Computed values

the gas-phase reaction MgI(NH₂)⁻ → Mg(NH₂) + I⁻ was studied in ωB97M-V//ωB97X-D3(BJ) (remark: not checked against measurements), where its reaction energy for dissociation at 0 K equals 1.26 eV.
Within DFT-r2SCAN, an In atom (bonded to 5 O; 3.23 Å from the defect) at an O vacancy (charge 0; the missing O was bonded to 3 In; nearest metals In at 1.7 Å, In at 1.8 Å, In at 2.1 Å, Zn at 3.1 Å and In at 3.2 Å) in a-InGaZnO₄ (remark: not checked against measurements; a learned potential made the glass; with the core hole its sign may differ) is found to have an initial-state contribution to the In 1s binding energy shift from the average over In atoms in the defect-free film of -0.19 eV and an initial-state contribution to the In 1s binding energy shift, referenced to the same atom with no defect present of -0.02 eV.
Within DFT-r2SCAN, fcc Al Σ9 (221)[11̄0] symmetrical tilt grain boundary with Cu impurity (substitutional at an Al site 2.5 Å from the GB plane, one solute per 0.96 nm²) (remark: this method missed its lab check) is found to have an E_seg vs. substitutional solute in bulk Al (E_seg < 0: segregation favored) of 0.01 eV.
Within transition-state theory on rev-vdW-DF2//r²SCAN+rVV10, (1-ethyl-1,4-cyclohexadiene)(ethylbenzene)ruthenium adsorbed on β-Si₃N₄(0001) surface with OH and NH densities of 6.0 and 6.0 nm⁻², respectively (1.50 nm² periodic slab model) (remark: not checked against measurements; the slab has a lower form) is found to have an Arrhenius E_a for molecular desorption at 250 °C of 0.63 eV, a log10 k_des (k_des in s⁻¹) for desorption of the intact molecule at 150 °C of 10.8 and a log10 k_des (k_des in s⁻¹) for desorption of the intact molecule at 250 °C of 12.3.
Within PBE0-D3(BJ)/SMD//B3LYP-D4 with 12 explicit outer waters, the aqueous equilibrium [Ta(OH)4(H2O)2]⁺ ⇌ [TaO(OH)3(H2O)2] + H⁺ (remark: the same calculation in ωB97M-V/SMD missed its lab check; the method's mean absolute error on like measurements is 2.2 log units) is found to have a pKa value at 25 °C of 3.0.
A surface Zr atom (bonded to 6 O, and to O of the adsorbate; 1.3 Å below the adsorbate-free surface's top heavy atom) beside intact adsorbed iPrOH on clean (1̄11)-oriented monoclinic ZrO₂ surface (θ = 0.75 nm⁻²) was studied in r²SCAN ΔSCF on r²SCAN+rVV10 geometries (remark: its lab check passed, but had no case like this; its calibration, in a metal, may not carry over; less sure for a transition metal in a compound), where its Zr 3d5/2 BE (vs. E_vac of the adsorbate-free surface, one-point calibration to experiment) equals 186.77 eV.
the 180° (010) wall between ferroelectric domains of Pca21 orthorhombic HfO₂ (reversed tetragonal pattern, in-register polar layers, locally Pbca, under -1% biaxial strain across the polar axis) was studied in DFT-PBEsol (remark: not checked against measurements; a lower form on the path isn't counted), where its domain wall energy equals -49.7 mJ/m² and its barrier for the whole wall to move one step with oxygen crossing the cation plane equals 222.7 mJ/m².
Within RPBE//r²SCAN+rVV10, the etch step (*O)SiF3 + CH3F(g) → *OCH3 + SiF4(g) (CH3F breaking the last Si-O back bond; once the site has reacted with 2 HF) on amorphous SiO₂ with a surface OH density of 4.1 nm⁻² (Si site with initial Si-F bond lengths of 1.56, 1.57 and 1.57 Å and Si-O of 1.60 Å, cleavage of the 1.60 Å bond, 1.45 nm² surface cell) (remark: not checked against measurements; one patch of a glass that a learned potential made; one site of one small amorphous model; the surface is metastable, as it has a lower form) is found to have a pre-reaction adsorption energy (negative = favorable) of 0.10 eV, an overall reaction energy (isolated reactants to isolated products) of -0.12 eV, an overall reaction energy at the best site identified (reactants and products both separated) of -0.27 eV and a reaction energy ΔE_r (free reactants to adsorbed products, desorption excluded) of 0.26 eV.
As measured, Si (Fd-3m) has a defect level above the valence band of 0.3 eV (for Mo, acceptor). Within DD-r²SCAN, a Mo substitutional (Mo_Si) in diamond cubic Si (space group Fd3̄m, #227) (total magnetic moment 2 μB for q = 0 and 1 μB for q = -1) is found to have a (0/−) level relative to the valence band maximum of 1.11 eV and a (0/−) level's depth below the conduction band minimum of 0.04 eV.
Within HSE06 on r²SCAN geometries, an O atom (bonded to 3 In and 1 Zn; 3.46 Å from the defect) at interstitial H (charge -1; as H on metal; nearest metals Ga at 1.6 Å, Ga at 2.1 Å, Ga at 3.1 Å, In at 3.2 Å and In at 3.2 Å) in amorphous InGaZnO_x (In/Ga/Zn molar ratio 3/1/1) (remark: such values missed their lab check; a learned potential made the glass; usually not the lowest form at this charge) is found to have a ¹⁷O NMR quadrupolar coupling parameter C_Q of 3.01 MHz.
Within transition-state theory on rev-vdW-DF2//r²SCAN+rVV10, HfCl4 adsorbed on a full inhibitor layer of hexafluoroacetylacetone (enol) (bound by Hhfac → C5HO2F6* + ½ H2; 2.5 per nm²), less one molecule per cell, on clean (0001) surface of ruthenium (in-plane cell area 1.57 nm², pressure of the gas 10 Pa) (remark: not checked against measurements; with estimated vibrations) is found to have a log10 θ_mol,eq (fractional, non-reactive) at 250 °C of 0.0.
Hf₀.₇₅Zr₀.₂₅O₂ in the tetragonal P42/nmc structure with Al replacing 12.5% of the cations, charge-balanced by vacancies on 3.12% of the O sites (zero pressure, one Hf₂₁Zr₇Al₄O₆₂ SQS) was studied in DFT-r2SCAN (remark: not checked against measurements; the tetragonal cell is distorted, and is tetragonal only on average), where its shortest cell edge in the pseudocubic setting equals 5.050 Å, its intermediate pseudo-cubic cell parameter equals 5.053 Å and its largest pseudocubic lattice parameter equals 5.190 Å.
Within RPBE//r²SCAN+rVV10, the reaction H* → H(g) (desorption of a radical) at a surface Si atom on hydrogen-terminated 4H-SiC(0001) surface (0.98 nm² simulation cell) (remark: not checked against measurements) is found to have an E_des of 3.71 eV.
An O atom (bonded to 2 In, 1 Ga and 1 Zn; to 1 In, 1 Ga and 1 Zn without the defect; 3.31 Å from the defect) at interstitial H (charge -1; as a hydroxyl; nearest metals Zn at 2.5 Å, In at 2.7 Å, Zn at 2.7 Å, In at 3.0 Å and Ga at 3.1 Å) in amorphous InGaZnO_x (In/Ga/Zn molar ratio 2/2/1) was studied in HSE06 on r²SCAN geometries (remark: such values missed their lab check; a learned potential made the glass; metals trap two of the electrons, and in HSE06 such forms are almost never as stable as charge +1; the sign means little, as η is near 1), where its ¹⁷O NMR quadrupolar coupling parameter C_Q equals 3.87 MHz.
The reaction [C4H9S]* + MoOCl4 → Cl* + [C4H9S]MoOCl3* at a full inhibitor layer of butanethiol (bound by BuSH → C4H9S* + ½ H2; 5.6 per nm²), less one molecule per cell, on pristine TiN(100) (1.78 nm² periodic slab model) was studied in optB88-vdW//r²SCAN+rVV10 (remark: not checked against measurements; in the adsorbed product the ligand only bridges to the surface; other bonds change too; the reference layer relaxed to a lower form), where its energy change of reaction from isolated reactants to adsorbed products equals -1.43 eV.
MgO (space group Fm-3m) was studied in PBEsol (partly with r²SCAN force constants) + Boltzmann transport (3- and 4-phonon and isotope scattering) (remark: not checked against measurements), where its lattice thermal conductivity κ_L at 300 K for a boundary mean free path of 20 nm equals 20.0 W/(m·K), its lattice thermal conductivity κ_L at 300 K for a boundary mean free path of 100 nm equals 33.5 W/(m·K) and its lattice thermal conductivity κ_L at 300 K for a boundary mean free path of 1000 nm equals 45.4 W/(m·K).
a free pair of neutral boron and silicon atoms (lowest electronic state found, classical scattering, repulsive part of the potential, Si projectile on a stationary B target, lab-frame energy) was studied in scalar-relativistic r²SCAN (remark: not checked against measurements), where its nuclear stopping cross section per target atom at a projectile energy of 360 eV equals 248 eV Å², its nuclear stopping cross section per target atom at a projectile energy of 1079 eV equals 361 eV Å², its nuclear stopping cross section per target atom at a projectile energy of 3598 eV equals 483 eV Å² and its nuclear stopping cross section per target atom at a projectile energy of 10794 eV equals 492 eV Å².
An In atom (bonded to 5 O; 3.84 Å from the defect) at an O vacancy holding one H (charge +1; as H on metal; the missing O was bonded to 4 In; nearest metals In at 2.0 Å, In at 2.1 Å, In at 2.4 Å, In at 2.4 Å and In at 3.7 Å) in a-In₂O₃ was studied in DFT-r2SCAN (remark: such values missed their lab check, which had only other elements; a learned potential made the glass), where its ¹¹⁵In C_Q equals 183 MHz and its EFG asymmetry parameter η equals 0.80.
gaseous Mo(O)Me⁻ (triplet, anion of: methyloxomolybdenum) was studied in ωB97M-V//ωB97X-D3(BJ) (remark: a ground state's spin is unsure), where its E_elec(S = 2) − E_elec(S = 1) equals 0.10 eV.
Ta_5 cluster on 1L-WS₂ (most stable structure located, not reacted with the substrate) was studied in r²SCAN+rVV10 (remark: this method missed its lab check; a much lower form may have been missed; rests on an intact structure that is metastable against reacting with the surface), where its dissociation energy into adsorbed 3-atom and 2-atom clusters equals 5.12 eV.
Within r²SCAN + Boltzmann transport, B2 RuSc (remark: this method missed its lab check) is found to have a resistivity due to electron-phonon scattering at 295 K of 6.70 micro-ohm cm, a resistivity due to electron-phonon scattering at 373 K of 8.68 micro-ohm cm and a resistivity due to electron-phonon scattering at 673 K of 16.0 micro-ohm cm.
Within r²SCAN+rVV10//rev-vdW-DF2, a (1 1 2) slab of Al₂Cu (space group I4/mcm, #140) (outer planes as cut: Al/Al2Cu2/Al/Al at depths of 0.0/0.7/1.3/2.1 Å, axes: 6.0 × 6.0 × 4.9 Å) (remark: not checked against measurements) is found to have an electron work function of 4.4 eV.
the Ir(CH₂CHCH₂)₂ + O → Ir(CH₂CHCH₂)(CH₂CHCH) + OH reaction with all species adsorbed on Ir(211) was studied in harmonic transition-state theory on rev-vdW-DF2 (remark: this method missed its lab check on barriers), where its log10 of the forward rate coefficient in s⁻¹ per surface site at 200 °C, for unit coverages of the reactants equals -2.1, its log10 of the forward rate coefficient in s⁻¹ per surface site at 300 °C, for unit coverages of the reactants equals 0.4, its log10 of the forward rate coefficient in s⁻¹ per surface site at 400 °C, for unit coverages of the reactants equals 2.2 and its 300 °C reverse rate constant per site at unit coverages, log10(k/s⁻¹) equals -0.3.
MoCl5 adsorbed on a full inhibitor layer of trimethoxy(propyl)silane (bound by Si(nPr)(OMe)3 + H* → SiC5H13O2* + CH4O; 2.0 per nm²) on amorphous TiO₂ with 4.1 OH/nm² (1.46 nm² periodic slab model) was studied in r²SCAN+rVV10 (remark: not checked against measurements; one patch of a glass that a learned potential made), where its adsorption energy for molecular (undissociated) adsorption, negative if favourable equals -0.79 eV.